Computed values

thermal ALD of Ir on Ir(111) from IrCl3, then O2, doses: 10 Pa for 2 s then 100 Pa for 10 s, with 5 s purges by a mean-field microkinetic model on rev-vdW-DF2 (worse than guessing on published processes) (remark: this model missed its lab check; no growth of Ir, with solid IrO2 favoured; that may be false, as this functional puts deposition too far uphill; growth may be false, as a reactant would probably just condense) -> net Ir growth per cycle (100 °C) 0.00 atoms/nm², net Ir growth per cycle (200 °C) 0.00 atoms/nm²
IrH(PF3)4/SiH3Cl thermal ALD process for IrSi on Si-terminated IrSi(011) (b < a < c), doses: 10 Pa for 2 s then 100 Pa for 10 s, with 5 s purges by a mean-field microkinetic model on optB88-vdW//rev-vdW-DF2 (worse than guessing on published processes) (remark: this model missed its lab check; growth from the precursor alone may be false; saturation is unsure, as dense layers rebuild the surface; no growth of IrSi; that may be false, as this functional puts deposition too far uphill; not yet steady) -> net Ir growth per cycle (100 °C) 0.00 atoms/nm², net Si growth per cycle (100 °C) 0.00 atoms/nm²